Simulation summary

Ta2N (P-31m), Ar trapped at a vacancy of Ta, Ar next to 4 N and 5 Ta by r²SCAN -> shortest Ar-N interatomic distance 2.46 Å, shortest Ar-Ta interatomic distance 2.60 Å, off-centre distance of argon from the closest ideal tantalum site (vacated) 0.74 Å